1. Tl2MnAcCl8 (P-1): r2SCAN+U+rVV10 sizes of spin moments (with spin-orbit coupling, Mn) 3.72 μB
2. PuInPb$_{2}$Br$_{8}$ (P2/m): r2SCAN+rVV10 nearest neighbours (Pu–Br) 2.86 Å, nearest neighbours (Pb–Br) 2.95 Å, nearest neighbours (In–Br) 3.18 Å